Relaxed structures from a DFT study of interstitial O near the interface of Al2O3 on Ge(001)

They can include metastable forms and reference structures, such as a clean host or a free molecule. Learned potentials proposed many of the starting structures, and made any amorphous part.

A periodic cell (Al104Ge192H8O181), relaxed in HSE06:
485
Lattice="11.3521 11.3521 0 -11.3521 11.3521 0 0.9681 0.4424 29.8057" pbc="T T T"
O -2.853 8.743 0.025
O 8.539 8.734 0.082
Ge 5.018 10.546 0.449
Ge -6.378 10.6 0.466
Ge -9.278 13.304 0.536
Ge 2.076 13.306 0.524
Ge -6.963 15.589 0.487
Ge 4.428 15.595 0.456
Ge -4.185 7.678 0.646
Ge -3.89 12.782 0.675
Ge 7.479 12.767 0.685
Ge -0.68 4.802 0.817
Ge 1.088 6.531 0.822
Ge -1.504 9.679 0.838
Ge -0.754 16.21 0.756
Ge 1.059 17.899 0.811
Ge -3.878 18.796 0.82
Ge -1.468 21.053 0.864
O -3.588 6.151 1.163
Ge 3.343 11.638 1.904
Ge -8.024 11.672 1.919
Ge -5.375 14.296 1.925
Ge 6.008 14.295 1.93
Ge 0.33 14.388 1.943
Ge 3.093 17.105 1.919
Ge 0.37 2.988 1.984
Ge 3.092 5.751 1.972
Ge 5.854 8.792 2.001
Ge 0.227 8.463 2.064
Ge -5.584 8.916 2.101
Ge -2.501 17.198 2.107
Ge 0.251 19.829 2.083
Ge -2.559 11.425 2.159
Ge 8.794 11.416 2.187
Ge -2.363 5.593 2.338
Ge -9.578 10.099 3.244
Ge 1.748 10.105 3.222
Ge -6.866 7.222 3.349
Ge 4.485 7.255 3.349
Ge -1.038 1.516 3.421
Ge -1.048 12.898 3.384
Ge -4.009 15.76 3.377
Ge -3.975 4.259 3.523
Ge 1.796 4.314 3.498
Ge 4.643 12.943 3.485
Ge -6.708 12.95 3.506
Ge 1.791 15.68 3.464
Ge -3.974 10.049 3.574
Ge 7.354 10.009 3.55
Ge -1.161 18.584 3.626
Ge -1.144 7.238 3.656
Ge -5.383 5.82 4.805
Ge -8.245 8.658 4.787
Ge 3.083 8.673 4.776
Ge -10.964 11.455 4.813
Ge 0.371 11.476 4.79
Ge -2.539 14.323 4.781
Ge -5.405 17.203 4.801
Ge -2.517 2.864 4.899
Ge 0.335 5.743 4.902
Ge -5.359 11.501 4.936
Ge 5.986 11.481 4.919
Ge -8.165 14.299 4.935
Ge 3.18 14.3 4.905
Ge 0.329 17.103 4.873
Ge -2.57 8.654 4.997
Ge -2.572 20.001 4.986
Ge 4.522 10.048 6.246
Ge -1.113 4.342 6.284
Ge -3.994 7.195 6.321
Ge 1.717 7.234 6.266
Ge -6.816 10.048 6.254
Ge -1.086 10.107 6.273
Ge 7.425 12.844 6.348
Ge -9.597 12.866 6.304
Ge -3.916 12.927 6.291
Ge 1.749 12.874 6.284
Ge -1.122 15.71 6.253
Ge -6.769 15.776 6.282
Ge 4.575 15.765 6.274
Ge -3.996 18.553 6.318
Ge 1.711 18.583 6.257
Ge -1.084 21.436 6.28
Ge 0.306 2.945 7.702
Ge -2.53 5.774 7.693
Ge 3.15 5.826 7.694
Ge -5.404 8.65 7.699
Ge 0.287 8.642 7.689
Ge 5.94 8.651 7.696
Ge -8.192 11.448 7.715
Ge -2.5 11.508 7.712
Ge 3.152 11.454 7.705
Ge -5.355 14.344 7.698
Ge 0.294 14.305 7.678
Ge 5.991 14.327 7.696
Ge -2.531 17.13 7.687
Ge 3.146 17.171 7.685
Ge 0.292 19.982 7.696
Ge 8.856 11.458 7.751
Ge -1.099 1.553 9.144
Ge -3.932 4.368 9.115
Ge 1.724 4.389 9.107
Ge -1.132 7.214 9.121
Ge 4.545 7.239 9.119
Ge 7.391 10.041 9.127
Ge -3.954 10.07 9.102
Ge 1.712 10.052 9.094
Ge -6.772 12.895 9.114
Ge -1.099 12.918 9.135
Ge 4.571 12.891 9.116
Ge -3.926 15.729 9.12
Ge 1.715 15.741 9.097
Ge -1.133 18.56 9.125
Ge 4.542 18.588 9.112
Ge 1.714 21.398 9.099
Ge 3.112 2.93 10.528
Ge 6.001 5.821 10.483
Ge -2.56 8.639 10.541
Ge 3.102 8.638 10.518
Ge 0.332 11.489 10.511
Ge 3.104 14.282 10.524
Ge 5.997 17.17 10.477
Ge 3.105 19.985 10.519
Ge 0.335 22.835 10.519
Ge 0.312 5.809 10.552
Ge 8.792 8.621 10.558
Ge -5.331 11.507 10.558
Ge 6.016 11.504 10.56
Ge -2.532 14.313 10.557
Ge 8.817 14.308 10.556
Ge 0.312 17.156 10.553
Ge 4.577 4.386 11.832
Ge 4.572 15.737 11.829
Ge -6.833 10.074 11.882
Ge -1.118 10.109 11.886
Ge 4.516 10.073 11.886
Ge 10.233 10.104 11.891
Ge 1.702 1.517 12.014
Ge -1.084 4.343 11.957
Ge -3.996 7.209 11.966
Ge 7.357 7.2 11.982
Ge 1.702 7.265 11.99
Ge -3.903 12.905 12.029
Ge 1.699 12.87 12.013
Ge 7.445 12.903 12.03
Ge -1.081 15.695 11.962
Ge 1.702 18.614 11.991
Ge -2.509 5.777 13.331
Ge 3.186 5.766 13.266
Ge -5.483 8.658 13.314
Ge 5.867 8.657 13.319
Ge -5.403 14.392 13.324
Ge 5.946 14.393 13.322
Ge -2.504 17.124 13.341
Ge 3.185 17.117 13.266
Ge 0.272 8.77 13.364
Ge -8.203 11.424 13.407
Ge 3.146 11.425 13.407
Ge -2.391 11.501 13.429
Ge 8.959 11.5 13.43
Ge 0.273 20.12 13.367
Ge 0.216 2.867 13.467
Ge 0.217 14.218 13.47
Ge -4.001 10.091 14.603
Ge 7.351 10.09 14.607
Ge 1.807 4.311 14.652
Ge -1.165 7.315 14.694
Ge -6.698 12.846 14.73
Ge 4.653 12.846 14.729
Ge 1.807 15.663 14.654
Ge -1.162 18.666 14.699
Ge 4.479 7.196 14.767
Ge -3.88 15.673 14.787
Ge 7.471 15.675 14.784
Ge 4.48 18.549 14.764
Ge 1.648 10.148 14.925
Ge 1.648 21.501 14.925
Ge -1.221 12.979 15.147
Ge 10.129 12.981 15.147
Ge 0.419 5.893 15.833
Ge 0.421 17.244 15.838
Ge -5.081 6.053 16
Ge 6.273 6.053 16.002
Ge -2.805 8.58 16.042
Ge 8.549 8.58 16.044
Ge -4.902 11.843 15.984
Ge 6.448 11.842 15.986
Ge -8.245 14.139 16.114
Ge 3.107 14.139 16.114
Ge 2.783 8.354 16.163
Ge 2.784 19.707 16.161
Ge -3.426 13.824 16.385
Ge 7.922 13.825 16.391
Ge 0.575 0.44 16.57
Ge 0.577 11.791 16.57
O -3.896 7.249 16.677
O 7.459 7.247 16.68
O 1.505 7.061 16.823
O 1.507 18.415 16.826
H -0.304 5.21 17.011
H -0.3 16.561 17.016
O 1.768 1.907 17.092
O 1.77 13.258 17.092
O -2.257 9.497 17.388
O 9.097 9.496 17.391
H -5.416 11.48 17.363
H 5.931 11.482 17.365
O -4.97 14.493 17.376
O 6.381 14.489 17.377
O -7.76 9.119 17.467
O 3.591 9.116 17.47
O 3.584 3.54 17.648
O 3.584 14.893 17.649
O 5.789 5.842 17.724
O 5.788 17.194 17.724
O 0.353 10.992 18.077
O -2.645 13.68 18.051
O 8.703 13.673 18.058
O 0.351 22.348 18.079
O -4.875 9.154 18.208
O 6.478 9.152 18.208
Al -6.102 15.571 18.399
Al 5.25 15.571 18.401
Al 6.601 7.349 18.549
Al -4.754 7.35 18.548
Al 1.837 3.146 18.573
Al 0.986 6.749 18.584
Al 1.841 14.5 18.573
Al 0.988 18.108 18.588
Al -6.568 9.175 18.691
Al 4.786 9.173 18.691
O 1.686 5.083 18.799
O 1.685 16.441 18.804
O 0.054 3.056 18.979
Al -3.003 9.365 18.994
Al 8.351 9.363 18.997
Al 7.045 13.75 18.98
Al -4.306 13.755 18.973
O 0.058 14.414 18.975
O 1.254 8.318 19.179
O -5.565 12.612 19.204
O 5.788 12.603 19.205
O 1.257 19.677 19.182
O -0.606 6.196 19.321
O -0.603 17.557 19.325
O -3.213 7.571 19.388
Al 0.341 9.774 19.375
O -3.212 18.922 19.392
Al 0.339 21.131 19.378
Al -1.487 13.577 19.53
Al 9.862 13.569 19.538
O -6.297 7.675 19.572
O 5.059 7.674 19.574
O -4.757 15.289 19.733
O 6.591 15.285 19.73
O 4.362 4.776 19.822
O -1.29 9.157 19.833
O 4.36 16.126 19.826
O -1.291 20.509 19.837
O -6.898 10.396 19.92
O 4.456 10.387 19.928
Al -0.159 4.572 20.026
O -3.641 10.654 20.046
Al -0.155 15.93 20.023
O 7.71 10.647 20.054
O 2.488 3.008 20.221
Al -5.325 11.285 20.212
Al 6.027 11.279 20.218
O 2.488 14.362 20.222
Al 2.705 4.92 20.324
Al -1.565 7.428 20.32
O -3.242 13.236 20.333
O 8.106 13.231 20.344
Al 2.704 16.276 20.328
Al -1.567 18.782 20.328
O -1.084 12.055 20.544
O 10.261 12.048 20.554
O -1.593 3.732 20.674
O 1.36 10.692 20.684
O -1.594 15.094 20.662
O 1.355 22.049 20.688
O 2.947 6.57 21.074
Al -8.258 10.48 21.078
Al 3.095 10.469 21.085
Al -5.739 15.779 21.133
Al 5.615 15.772 21.134
O 2.948 17.924 21.081
O 1.057 4.957 21.269
Al 4.518 7.492 21.26
Al -2.797 11.669 21.336
Al 8.545 11.66 21.349
O 1.056 16.314 21.272
Al 4.52 18.846 21.262
Al 0.275 11.795 21.638
Al 11.618 11.79 21.649
Al -2.96 14.479 21.584
Al 8.398 14.465 21.6
O 5.645 6.125 21.694
O -0.191 7.36 21.705
O 5.649 17.474 21.686
O -0.195 18.719 21.714
O -2.58 6.972 21.807
O -2.583 18.326 21.816
Al 2.716 2.391 21.87
Al 1.389 6.6 21.916
Al 2.724 13.739 21.867
Al 1.387 17.958 21.919
O -7.846 8.994 21.99
O 3.509 8.984 22.003
O -5.101 11.512 21.986
O 6.257 11.511 21.99
O -7.909 12.007 22.006
O 3.444 11.999 22.009
O -5.113 8.507 22.095
O 6.238 8.506 22.112
O 4.561 14.639 22.054
O -6.798 14.657 22.056
O 0.963 1.892 22.32
Al -4.284 6.975 22.263
Al 7.065 6.975 22.278
O 0.97 13.246 22.315
O -4.099 15.573 22.323
O 7.251 15.559 22.325
O -2.542 13.037 22.551
O 8.808 13.021 22.569
O -2.853 10.344 22.658
O 8.494 10.334 22.674
Al -1.318 7.096 23.042
Al -4.598 9.872 23.083
Al 6.755 9.863 23.106
O -0.072 10.891 23.137
O 11.27 10.885 23.15
Al 4.9 11.942 23.055
Al -6.455 11.95 23.054
Al -1.322 18.451 23.052
O 2.567 3.251 23.491
O 2.574 14.598 23.489
O 1.702 6.687 23.576
O 1.695 18.05 23.58
Al -7.51 9.07 23.745
Al 3.851 9.06 23.76
Al -7.065 14.814 23.801
Al 4.294 14.796 23.8
O -3.969 6.43 23.929
Al -1.587 10.254 23.943
O -6.25 10.375 23.858
O 5.106 10.37 23.863
O -3.97 17.789 23.947
Al 0.889 2.691 24.043
Al 9.757 10.246 23.962
Al 0.897 14.045 24.041
O -1.335 8.462 24.143
Al -4.252 15.939 24.085
Al 7.099 15.933 24.084
O -0.978 5.784 24.224
O -0.98 17.135 24.229
O -1.354 19.805 24.171
O -6.538 13.183 24.299
Al -2.486 13.201 24.261
O 4.82 13.167 24.306
Al 8.859 13.185 24.281
O 4.404 18.937 24.345
O -1.065 2.893 24.416
O 4.418 7.591 24.396
O -1.056 14.254 24.411
Al 1.049 10.916 24.545
O -3.984 14.121 24.541
O -6.06 16.124 24.52
O 5.289 16.116 24.505
O -8.768 10.023 24.632
O 2.586 10.016 24.637
O 7.363 14.11 24.551
Al 1.041 22.262 24.556
Al 0.767 5.917 24.718
Al 0.763 17.272 24.72
O -4.232 9.117 24.803
O 7.124 9.11 24.834
O 1.309 1.232 25.042
O -2.316 11.579 24.954
O 9.022 11.561 24.981
O 1.315 12.587 25.043
O 0.862 4.234 25.179
O 0.875 15.59 25.176
Al -3.744 7.465 25.34
Al -1.43 4.395 25.381
Al 4.885 6.333 25.443
Al 7.625 7.459 25.37
Al -1.428 15.748 25.383
Al 4.86 17.682 25.398
O -0.138 10.07 25.557
O -0.141 21.414 25.575
O -3.209 4.705 25.653
O -3.205 16.061 25.657
Al -0.637 8.255 25.898
Al -0.649 19.605 25.929
Al -6.191 12.831 26.04
Al 5.167 12.811 26.048
O 0.662 6.983 26.126
O -4.781 11.753 26.127
O 0.655 18.332 26.133
Al -4.948 10.001 26.221
O 6.57 11.721 26.169
Al 6.405 9.967 26.264
Al -4.055 14.585 26.297
Al 7.296 14.582 26.305
O -5.062 6.881 26.413
O -2.323 7.637 26.35
Al 3.233 10.145 26.364
Al -8.105 10.154 26.354
O -2.322 18.983 26.4
O 6.326 6.875 26.471
O -7.644 11.943 26.454
O 3.71 11.931 26.461
O 2.744 3.1 26.675
O 3.75 5.874 26.726
Al -2.953 11.69 26.675
Al 8.387 11.665 26.71
Al -9.248 12.796 26.741
Al 2.11 12.793 26.748
O 2.755 14.447 26.67
O 3.749 17.227 26.705
O -5.69 14.326 26.805
O 5.658 14.316 26.804
O -6.471 9.617 26.944
O -2.835 13.502 26.867
O 8.507 13.486 26.878
O 2.755 19.862 26.945
Al 0.887 3.838 26.956
O -0.921 4.049 27.038
O 2.739 8.51 26.975
O 4.864 9.6 26.95
Al 0.907 15.191 26.952
O -0.906 15.409 27.037
O -3.435 10.006 27.243
O -9.671 10.977 27.216
O 1.678 10.975 27.216
Al 2.125 6.838 27.272
O 7.901 9.956 27.315
Al 2.122 18.189 27.261
Al -0.102 10.571 27.407
Al -0.101 21.919 27.423
O 0.565 2.162 27.471
O -1.373 11.749 27.545
O 0.574 13.521 27.476
Al 3.422 4.358 27.631
O -0.669 8.909 27.607
O 9.969 11.733 27.562
Al 3.449 15.704 27.617
O -0.662 20.257 27.639
Al -1.221 13.626 27.743
Al 10.123 13.617 27.747
Al -2.403 8.693 27.84
O 1.742 5.094 27.869
Al 8.965 8.659 27.928
O 1.768 16.442 27.868
Al -5.072 6.836 28.206
Al 6.379 6.827 28.28
Al 3.864 8.616 28.435
Al 3.812 19.974 28.439
O -3.559 7.666 28.749
O 6.209 16.554 28.823
H -5.777 10.435 28.943
H 5.555 10.487 28.902
O -5.121 16.552 28.893
O -3.365 18.819 28.901
O 2.534 7.317 28.981
Al 2.11 11.037 28.985
Al -9.24 11.057 28.982
O -8.783 12.728 29.014
O 2.567 12.712 29.014
O 2.433 18.731 28.963
O -6.233 7.722 29.068
O 5.232 7.793 29.064
H -0.364 16.365 29.189
H -0.409 4.991 29.299
O 0.396 10.759 29.282
O 0.403 22.132 29.29
O 3.945 3.773 29.381
O -8.072 9.949 29.448
O 3.279 9.927 29.447
O -1.784 13.941 29.399
O 9.583 13.924 29.408
O 3.967 15.113 29.371
O -4.077 12.105 29.71
O 7.297 12.09 29.714

A periodic cell (Al104Ge192H8O181, charge -1, net moment 1 μB), relaxed in HSE06:
485
Lattice="11.3521 11.3521 0 -11.3521 11.3521 0 0.9681 0.4424 29.8057" pbc="T T T"
Ge -5.645 8.339 0.102
O 8.559 8.748 0.091
Ge 4.999 10.542 0.444
Ge -6.982 15.648 0.448
Ge 2.036 13.287 0.534
Ge 4.372 15.548 0.514
Ge -3.871 12.973 0.616
Ge -1.652 9.661 0.742
Ge 7.468 12.758 0.678
Ge -9.047 13.383 0.65
Ge -0.746 16.226 0.734
Ge -0.847 4.911 0.79
Ge 1.017 6.563 0.805
Ge 1.102 17.897 0.814
Ge -3.872 18.813 0.818
Ge -1.449 21.065 0.876
Ge 0.284 3.045 1.902
Ge 3.313 11.624 1.904
Ge 5.995 14.283 1.941
Ge -5.413 14.35 1.928
Ge 0.268 14.364 1.934
Ge 3.032 5.76 1.955
Ge 0.117 8.494 2.023
Ge 5.837 8.79 1.997
Ge 3.06 17.053 2.019
Ge -2.615 5.973 2.065
Ge -7.469 10.921 2.094
Ge -2.646 11.433 2.059
Ge -2.515 17.183 2.093
Ge 0.244 19.8 2.092
Ge 8.803 11.433 2.191
Ge -5.855 8.965 2.442
Ge 1.684 10.091 3.192
Ge 4.442 7.254 3.331
Ge -9.552 9.998 3.271
Ge -1.046 1.581 3.392
Ge -3.974 4.414 3.367
Ge -6.672 12.833 3.435
Ge -1.142 12.873 3.355
Ge -4.039 15.77 3.398
Ge 1.723 4.303 3.459
Ge -6.933 7.103 3.541
Ge 7.345 10.016 3.533
Ge 4.618 12.931 3.485
Ge 1.721 15.621 3.494
Ge -1.176 7.186 3.614
Ge -3.965 10.054 3.57
Ge -1.179 18.556 3.623
Ge -2.554 2.95 4.805
Ge 5.918 5.869 4.796
Ge 3.049 8.685 4.755
Ge -10.966 11.468 4.76
Ge 0.321 11.473 4.762
Ge -8.191 14.229 4.818
Ge -2.572 14.318 4.79
Ge -5.388 5.745 4.873
Ge 0.331 5.752 4.888
Ge -8.32 8.588 4.902
Ge 5.978 11.485 4.914
Ge 3.155 14.273 4.921
Ge 0.296 17.084 4.9
Ge -2.564 8.623 4.965
Ge -5.327 11.501 4.977
Ge -2.586 19.998 4.97
Ge 4.499 10.051 6.229
Ge -6.8 15.722 6.209
Ge -1.084 21.44 6.244
Ge -1.134 4.356 6.251
Ge -4.005 7.196 6.318
Ge 1.701 7.238 6.256
Ge -6.824 10.035 6.259
Ge -1.109 10.09 6.262
Ge -9.601 12.855 6.272
Ge -3.907 12.921 6.333
Ge 1.705 12.853 6.279
Ge 7.412 12.904 6.296
Ge -1.157 15.692 6.268
Ge 4.55 15.716 6.316
Ge 1.648 18.536 6.343
Ge -4.018 18.559 6.312
Ge 3.14 5.796 7.648
Ge 0.288 2.941 7.662
Ge -2.541 5.773 7.687
Ge -5.416 8.64 7.705
Ge 0.275 8.639 7.685
Ge 5.919 8.658 7.685
Ge -8.209 11.441 7.705
Ge 3.126 11.445 7.698
Ge -2.494 11.492 7.728
Ge 8.843 11.484 7.696
Ge -5.383 14.341 7.687
Ge 0.274 14.295 7.687
Ge 5.97 14.297 7.722
Ge -2.561 17.13 7.688
Ge 3.127 17.138 7.72
Ge 0.241 19.985 7.72
Ge -1.109 1.552 9.118
Ge 1.706 4.383 9.079
Ge -1.144 7.21 9.118
Ge 4.531 7.217 9.089
Ge 1.696 10.044 9.096
Ge -3.965 10.062 9.106
Ge 7.38 10.061 9.096
Ge -6.792 12.889 9.108
Ge 4.545 12.869 9.128
Ge -3.956 15.725 9.117
Ge 1.693 15.718 9.121
Ge 7.407 15.717 9.11
Ge -1.173 18.557 9.141
Ge 4.531 18.578 9.118
Ge 1.696 21.396 9.096
Ge -1.104 12.904 9.151
Ge 3.091 2.929 10.515
Ge 0.303 5.801 10.54
Ge 5.982 5.822 10.481
Ge -2.569 8.632 10.543
Ge 3.092 8.619 10.501
Ge 0.329 11.482 10.525
Ge 11.669 11.485 10.509
Ge 3.087 14.266 10.541
Ge 8.809 14.303 10.543
Ge 5.988 17.162 10.481
Ge 3.089 19.981 10.516
Ge 8.76 8.633 10.555
Ge -5.346 11.505 10.553
Ge 6.003 11.492 10.559
Ge -2.551 14.308 10.551
Ge 0.29 17.154 10.557
Ge 4.557 4.383 11.826
Ge 4.56 15.731 11.832
Ge -1.093 4.338 11.948
Ge -6.846 10.071 11.878
Ge -1.129 10.103 11.89
Ge 4.504 10.055 11.879
Ge 10.218 10.105 11.885
Ge 1.686 1.517 12.007
Ge -4.005 7.204 11.967
Ge 7.334 7.205 11.981
Ge 1.692 7.256 11.983
Ge -3.918 12.902 12.027
Ge 1.688 12.86 12.032
Ge 7.434 12.901 12.021
Ge -1.102 15.69 11.962
Ge 1.688 18.611 11.99
Ge -2.515 5.771 13.328
Ge 3.172 5.763 13.266
Ge -5.493 8.656 13.312
Ge 5.849 8.652 13.326
Ge -5.417 14.394 13.318
Ge 5.938 14.388 13.321
Ge -2.522 17.125 13.336
Ge 3.174 17.115 13.266
Ge 0.266 8.764 13.363
Ge -8.215 11.425 13.4
Ge 3.142 11.412 13.41
Ge -2.404 11.498 13.429
Ge 8.945 11.5 13.427
Ge 0.261 20.121 13.363
Ge 0.205 2.866 13.466
Ge 0.202 14.217 13.475
Ge -4.013 10.089 14.607
Ge 7.337 10.091 14.606
Ge 1.793 4.311 14.655
Ge -1.172 7.31 14.692
Ge -6.708 12.846 14.724
Ge 4.647 12.84 14.73
Ge 1.796 15.662 14.656
Ge -1.174 18.665 14.693
Ge 4.466 7.188 14.771
Ge -3.891 15.67 14.786
Ge 7.464 15.672 14.783
Ge 4.473 18.546 14.762
Ge 1.64 10.142 14.928
Ge 1.643 21.5 14.923
Ge 10.122 12.977 15.144
Ge -1.231 12.973 15.151
Ge 0.408 5.892 15.842
Ge 0.41 17.246 15.836
Ge 6.265 6.05 16.002
Ge -5.084 6.053 16
Ge -2.808 8.58 16.041
Ge 8.54 8.579 16.038
Ge -4.914 11.844 15.984
Ge 6.444 11.844 15.989
Ge -8.252 14.14 16.112
Ge 3.102 14.139 16.115
Ge 2.775 8.351 16.166
Ge 2.782 19.707 16.161
Ge -3.427 13.819 16.389
Ge 7.924 13.824 16.389
Ge 0.573 0.439 16.567
Ge 0.571 11.789 16.574
O -3.895 7.245 16.68
O 7.451 7.247 16.678
O 1.493 7.063 16.831
O 1.498 18.417 16.823
H -0.314 5.21 17.021
H -0.31 16.567 17.017
O 1.765 1.907 17.094
O 1.766 13.259 17.096
O -2.251 9.492 17.387
O 9.092 9.495 17.384
H -5.44 11.479 17.358
H 5.926 11.481 17.367
O -4.968 14.496 17.378
O 6.382 14.494 17.379
O -7.761 9.107 17.474
O 3.587 9.116 17.471
O 3.581 3.543 17.647
O 3.583 14.893 17.65
O 5.785 5.844 17.727
O 5.785 17.197 17.724
O 0.353 10.996 18.086
O -2.645 13.676 18.058
O 8.706 13.68 18.058
O 0.354 22.344 18.076
O -4.87 9.153 18.206
O 6.475 9.153 18.206
Al -6.103 15.572 18.401
Al 5.251 15.574 18.402
Al -4.746 7.35 18.549
Al 6.596 7.351 18.549
Al 1.841 3.152 18.573
Al 0.987 6.758 18.594
Al 1.839 14.501 18.576
Al 0.984 18.105 18.583
Al -6.562 9.171 18.692
Al 4.782 9.175 18.692
O 1.685 5.091 18.807
O 1.688 16.44 18.802
O 0.058 3.064 18.978
Al -2.992 9.365 18.996
Al 8.348 9.366 18.989
Al -4.302 13.758 18.977
Al 7.049 13.761 18.981
O 0.057 14.411 18.985
O 1.261 8.326 19.188
O -5.557 12.608 19.194
O 5.788 12.619 19.21
O 1.255 19.671 19.184
O -0.6 6.206 19.34
O -0.607 17.554 19.322
O -3.206 7.572 19.39
Al 0.345 9.781 19.386
O -3.215 18.925 19.39
Al 0.342 21.129 19.375
Al -1.488 13.57 19.546
Al 9.866 13.577 19.536
O -6.283 7.676 19.58
O 5.056 7.678 19.576
O -4.76 15.29 19.732
O 6.6 15.3 19.728
O 4.362 4.782 19.823
O -1.284 9.157 19.839
O 4.365 16.127 19.83
O -1.292 20.513 19.829
O -6.887 10.396 19.919
O 4.455 10.395 19.924
Al -0.15 4.577 20.032
O 7.71 10.657 20.038
Al -0.157 15.93 20.028
O -3.63 10.65 20.051
O 2.491 3.017 20.221
Al -5.312 11.284 20.204
Al 6.026 11.287 20.211
O 2.491 14.367 20.225
Al 2.707 4.93 20.329
Al -1.563 7.434 20.336
O -3.245 13.239 20.344
O 8.11 13.242 20.346
Al 2.707 16.279 20.328
Al -1.566 18.786 20.322
O 10.265 12.051 20.545
O -1.089 12.051 20.565
O -1.582 3.734 20.679
O 1.359 10.696 20.695
O -1.594 15.095 20.67
O 1.363 22.05 20.682
O 2.948 6.58 21.079
Al -8.249 10.483 21.074
Al 3.096 10.475 21.087
Al -5.735 15.785 21.133
Al 5.626 15.777 21.134
O 2.957 17.927 21.078
O 1.061 4.966 21.277
Al 4.522 7.501 21.268
Al 8.543 11.665 21.338
O 1.058 16.326 21.27
Al 4.529 18.848 21.269
Al -2.819 11.67 21.366
Al 11.624 11.795 21.637
Al -2.957 14.481 21.595
Al 8.412 14.467 21.609
O 5.65 6.131 21.691
O -0.192 7.377 21.736
Al 0.267 11.788 21.661
O 5.654 17.475 21.701
O -0.19 18.732 21.7
O -2.58 6.98 21.815
O -2.574 18.334 21.815
Al 2.73 2.395 21.866
Al 1.391 6.609 21.928
Al 2.727 13.732 21.864
Al 1.392 17.974 21.907
O -7.841 8.997 21.987
O 3.511 8.994 22.005
O -5.067 11.539 21.971
O 6.268 11.517 21.982
O -7.893 12.013 21.994
O 3.457 12.004 22.004
O -5.108 8.507 22.115
O 6.244 8.511 22.096
O 4.59 14.63 22.051
O -6.796 14.662 22.053
O 0.972 1.895 22.305
Al -4.279 6.975 22.288
Al 7.072 6.98 22.272
O 0.977 13.241 22.322
O -4.1 15.581 22.32
O 7.275 15.575 22.327
O -2.533 13.046 22.565
O 8.819 13.013 22.566
O -2.852 10.342 22.69
O 8.496 10.33 22.653
Al -6.429 11.962 23.031
Al 4.913 11.95 23.05
Al -1.305 18.464 23.046
Al -1.332 7.107 23.065
Al -4.585 9.856 23.123
Al 6.757 9.862 23.098
O 11.275 10.883 23.137
O -0.069 10.879 23.161
O 2.576 3.247 23.492
O 2.595 14.598 23.475
O 1.723 6.681 23.584
O 1.693 18.086 23.567
Al -7.492 9.08 23.74
Al 3.849 9.077 23.764
O -6.239 10.387 23.83
Al -7.054 14.819 23.802
Al 4.313 14.791 23.793
Al 9.756 10.242 23.93
O 5.115 10.377 23.852
O -3.958 17.799 23.939
Al 0.889 2.7 24.024
O -3.943 6.441 23.955
Al -1.584 10.253 23.988
Al 0.916 14.056 24.045
Al 7.121 15.939 24.088
Al -4.248 15.95 24.085
O -0.976 5.782 24.22
O -1.41 8.444 24.208
O -0.959 17.155 24.227
O -1.326 19.82 24.163
O -6.504 13.187 24.283
Al -2.457 13.227 24.275
O 4.836 13.168 24.308
Al 8.874 13.175 24.281
O 4.393 18.933 24.336
O -1.053 2.887 24.394
O 4.438 7.605 24.369
O -1.03 14.289 24.402
O -3.961 14.142 24.54
O 7.378 14.106 24.53
O -6.055 16.138 24.509
O 5.303 16.115 24.5
Al 1.048 22.259 24.539
O -8.753 10.034 24.624
O 2.589 10.033 24.643
Al 1.042 10.922 24.584
Al 0.766 5.931 24.723
Al 0.786 17.292 24.715
O -4.239 9.107 24.835
O 7.142 9.113 24.819
O 1.316 1.233 25.012
O 9.052 11.545 24.968
O -2.291 11.61 24.957
O 1.326 12.602 25.055
O 0.846 4.238 25.166
O 0.932 15.613 25.157
Al -1.405 4.385 25.371
Al 4.89 6.354 25.431
Al -3.671 7.482 25.377
Al 7.642 7.462 25.366
Al -1.422 15.777 25.376
Al 4.882 17.682 25.375
O -0.163 10.066 25.577
O -0.087 21.41 25.594
O -3.189 4.689 25.653
O -3.193 16.089 25.653
Al -0.618 19.619 25.929
Al -0.678 8.249 25.977
Al -6.145 12.836 26.023
O 0.65 7.003 26.117
Al 5.19 12.81 26.051
O 0.689 18.347 26.133
O -4.751 11.743 26.184
O 6.597 11.721 26.151
Al -4.879 9.99 26.31
Al 6.42 9.969 26.252
Al -8.102 10.183 26.342
Al -4.02 14.603 26.301
Al 7.329 14.556 26.284
O -5.041 6.856 26.395
Al 3.243 10.164 26.372
O -7.621 11.963 26.423
O -2.296 18.998 26.388
O 6.339 6.886 26.461
O -2.314 7.592 26.488
O 3.727 11.948 26.468
O 2.744 3.118 26.66
O 3.735 5.91 26.692
Al 8.421 11.644 26.699
Al -2.89 11.703 26.685
Al -9.242 12.815 26.682
O 2.797 14.478 26.675
O 3.809 17.271 26.741
Al 2.135 12.818 26.771
O -2.765 13.537 26.826
O 8.552 13.461 26.828
O -5.655 14.334 26.773
O 5.702 14.307 26.808
Al 0.886 3.839 26.948
O -6.476 9.556 26.885
O 4.877 9.607 26.927
Al 0.94 15.234 26.932
O -0.92 4.029 27.031
O 2.742 8.53 26.967
O -0.866 15.465 27.015
O 2.716 19.912 26.977
O -3.274 9.981 27.15
O -9.63 11.034 27.243
O 1.686 10.992 27.209
Al 2.106 6.868 27.259
O 7.92 9.955 27.301
Al 2.154 18.219 27.275
Al -0.092 10.574 27.443
Al -0.051 21.915 27.446
O 0.585 2.156 27.455
O 0.613 13.577 27.472
Al 3.386 4.412 27.606
O 9.998 11.715 27.573
O -1.323 11.8 27.561
Al 3.471 15.731 27.64
O -0.633 20.254 27.647
O -0.612 8.899 27.667
Al 10.142 13.603 27.743
Al -1.173 13.672 27.744
O 1.712 5.129 27.815
Al 8.991 8.671 27.924
O 1.796 16.484 27.861
Al -5.034 6.739 28.145
Al -2.346 8.723 28.058
Al 6.408 6.843 28.274
Al 3.855 8.606 28.435
Al 3.863 20.05 28.391
H -6.547 12.367 28.544
O -3.683 7.711 28.814
O 6.097 16.541 28.847
O 8.007 7.502 28.892
H 5.553 10.485 28.892
O -5.001 16.591 28.936
O 2.527 7.324 28.97
O 5.235 7.79 29.041
O -5.01 10.236 29.03
Al 2.106 11.034 28.99
Al -9.196 11.142 29.025
O 2.577 12.71 28.994
O 2.63 18.707 28.985
O -6.099 7.816 29.12
H -0.375 5.038 29.196
O -8.814 12.8 29.223
H -0.343 16.41 29.157
O 3.952 3.941 29.277
O 0.403 10.78 29.292
O 0.459 22.094 29.302
O 3.295 9.936 29.43
O -7.954 10.046 29.384
O -4.136 12.677 29.396
O 9.546 13.926 29.38
O -1.658 14.062 29.409
O 3.928 15.112 29.399
Ge -5.647 11.771 29.598
O 7.279 12.089 29.71
O -2.066 9.354 29.778
